Computed values

Q: What does PET-OMAD-S (machine-learned potential) give for a neutral vacant Al site (next to 8 Al and 4 Ti) in Ti2TaAl5 [P4/mmm] (supercell size: 32 atoms, reference: pure elements)?
A: The E_f is 1.8 eV.

Q: What does r2SCAN give for a neutral vacant Sb site (next to 4 Ga) in Ga3AlAs2Sb2 [R3m] (supercell size: 32 atoms, reference: pure elements) (remark: doubtful: it includes the strain energy of another functional's geometry)?
A: The E_f is 3.0 eV.

Q: What does r²SCAN+rVV10 give for a neutral vacant Cl site (5-fold site) in Suzuki-type Na6MnCl8 (supercell size: 30 atoms, reference: pure elements)?
A: The E_f is 4.7 eV.

Task: estimate the PBEsol result for a neutral vacant C site (site 2 of 2) in Ti4C3N [R-3m] (supercell size: 32 atoms, reference: pure elements) (remark: doubtful: it includes the strain energy of another functional's geometry).
Answer: E_f 1.0 eV

Task: estimate the r2SCAN result for a neutral vacant Hf site (site 1 of 2) in ordered Hf0.8Zr0.2N [R-3m] (supercell size: 40 atoms, reference: pure elements) (remark: doubtful: it includes the strain energy of another functional's geometry).
Answer: E_f 1.9 eV

Task: estimate the PBE result for a neutral vacant Ge site (next to 1 Ge and 3 Sn) in ordered Sn0.5Ge0.5 [P21/m] (tin-rich, 24 atoms/cell).
Answer: E_f 1.7 eV

Q: What does PBE+D3(BJ) give for a neutral vacant W site (site 3 of 4) in ordered WS1.75Te0.25 [P3m1] (supercell size: 36 atoms, reference: pure elements)?
A: The E_f is 6.3 eV.

Task: estimate the PBEsol result for a neutral P antisite on the B site (site 2 of 2) in B3AlP4 [P-4m2] (supercell size: 32 atoms, reference: pure elements) (remark: doubtful).
Answer: E_f 2.3 eV

Task: estimate the PBEsol result for a neutral vacant Si site (site 1 of 2) in SiO2 [C2] (oxygen-rich, 36 atoms/cell).
Answer: E_f 5.3 eV

Task: estimate the LDA result for a neutral vacant C site in Ti2CN [R-3m] (supercell size: 28 atoms, reference: pure elements) (remark: doubtful: it includes the strain energy of another functional's geometry).
Answer: E_f 0.9 eV

Q: What does r2SCAN give for a neutral W interstitial in HfWO5 [Pm] (28-atom cell, from the pure elements) (remark: doubtful: it includes the strain energy of another functional's geometry)?
A: The E_f is 2.4 eV.

Task: estimate the PBE result for a neutral Si self-interstitial in RuCoNi2Si8 [P4/mmm] (supercell size: 24 atoms, reference: pure elements).
Answer: E_f 2.2 eV

Q: What does r²SCAN+D4 give for a neutral In vacancy (next to 3 As and 1 P) in In2GaPAs2 [Cm] (36-atom cell, from the pure elements) (remark: doubtful: it includes the strain energy of another functional's geometry)?
A: The E_f is 4.0 eV.

Q: What does PBEsol give for a neutral Al-on-Co antisite in CoAl2 [P-3m1] (27-atom cell, Al-rich)?
A: The E_f is -0.2 eV.

Q: What does PET-OMat-S (machine-learned potential) give for a neutral Li antisite on the Ag site (next to 1 Bi, 3 In and 10 Li) in Li4Ag2InBi [R3m] (supercell size: 32 atoms, reference: pure elements)?
A: The E_f is 0.0 eV.

Task: estimate the PBEsol result for a neutral vacant Sc site in ScAl3O6 [P-3m1] (supercell size: 40 atoms, reference: pure elements).
Answer: E_f 13.6 eV

Q: What does PET-OMat-S (machine-learned potential) give for a neutral S-on-Ta antisite in a sheet of TaS2 (36-atom cell, S-rich)?
A: The E_f is 1.4 eV.

Q: What does PBEsol+D3 give for neutral interstitial H in TlGaPAs [R3m] (supercell size: 28 atoms, reference: pure elements) (remark: doubtful: it includes the strain energy of another functional's geometry)?
A: The E_f is 0.9 eV.

Task: estimate the PBE result for neutral interstitial N in TiTaC2 [R-3m] (supercell size: 28 atoms, reference: pure elements) (remark: doubtful: it includes the strain energy of another functional's geometry).
Answer: E_f 4.3 eV

Q: What does LDA give for a neutral vacant As site in Sb3AsSe3 [R3m] (supercell size: 28 atoms, reference: pure elements) (remark: doubtful: it includes the strain energy of another functional's geometry)?
A: The E_f is 1.2 eV.

Q: What does optB88-vdW give for a neutral Se antisite on the Pd site in PdSe [P-3m1] (selenium-rich, 36 atoms/cell) (remark: doubtful: it includes the strain energy of another functional's geometry)?
A: The E_f is 1.4 eV.

Task: estimate the r2SCAN result for a neutral N vacancy (next to 6 In) in ScInN2 [R-3m] (32-atom cell, from the pure elements) (remark: doubtful).
Answer: E_f 2.1 eV

Task: estimate the PBE result for neutral interstitial Cu in ZnAlInSe4 [I-4] (supercell size: 35 atoms, reference: pure elements) (remark: doubtful).
Answer: E_f 0.9 eV

Task: estimate the revTPSS result for a neutral vacant Sb site in ordered AlAs0.5Sb0.5 [R3m] (supercell size: 28 atoms, reference: pure elements) (remark: doubtful: it includes the strain energy of another functional's geometry).
Answer: E_f 3.2 eV

Q: What does SevenNet-l3i5 (machine-learned potential) give for a neutral Ti self-interstitial in zinc-blende TiC (titanium-rich, 54 atoms/cell)?
A: The E_f is -1.8 eV.

Task: estimate the PBEsol result for a neutral H interstitial in Zr4WC5 [R-3m] (30-atom cell, from the pure elements).
Answer: E_f 0.5 eV

Task: estimate the PBE+D3(BJ) result for a neutral vacant Ga site (site 3 of 4) in δ-GaSe [P63mc] (gallium-rich, 48 atoms/cell).
Answer: E_f 2.6 eV

Task: estimate the PET-MAD-S 1.6 (machine-learned potential) result for a neutral Ge antisite on the Sn site in ordered Sn0.5Ge0.5Se2 [P-3m1] (supercell size: 36 atoms, reference: pure elements) (remark: doubtful: it includes the strain energy of another functional's geometry).
Answer: E_f 0.8 eV

Q: What does PBEsol give for neutral interstitial Li in Cd5S2SeTe2 [Cm] (supercell size: 30 atoms, reference: pure elements)?
A: The E_f is -0.5 eV.

Task: estimate the r2SCAN result for a neutral vacant Si site in ordered Ge0.75Si0.25 [P-4m2] (germanium-rich, 32 atoms/cell) (remark: doubtful: it includes the strain energy of another functional's geometry).
Answer: E_f 3.4 eV

Q: What does PBE+D3(BJ) give for a neutral S self-interstitial in ZrMoS3Te [P3m1] (supercell size: 24 atoms, reference: pure elements)?
A: The E_f is 0.6 eV.

Task: estimate the PBEsol result for a neutral vacant Mo site (11-fold site) in Mo3Al8 [C2/m] (aluminum-rich, 33 atoms/cell).
Answer: E_f 1.3 eV